| formula | case | functional | result |
|---|---|---|---|
| polar o-ZrO2 with 3.12% of the cations replaced by Sr and 1.56% of the O sites left vacant as compensation | in-plane cell vectors of the polar phase's (111) plane scaled by -1% biaxial strain, own orientation of lowest energy, one special quasi-random Zr31SrO63 cell | r2SCAN+rVV10 | effective coordination number of Sr 6.3; mean bond length around Sr 2.436 Å; effective coordination number of Zr 6.7; mean bond length around Zr 2.137 Å; effective coordination number of O 3.4; mean bond length around O 2.138 Å |
| polar orthorhombic (Pca21) HfO2 with Sr on 3.12% of the cation sites and compensating vacancies on 1.56% of the O sites | (111) film at -1% biaxial strain, one quasi-random Hf31SrO63 cell | r2SCAN+rVV10 | effective coordination number of Sr 6.3; mean bond length around Sr 2.427 Å; effective coordination number of Hf 6.7; mean bond length around Hf 2.122 Å; effective coordination number of O 3.4; mean bond length around O 2.123 Å |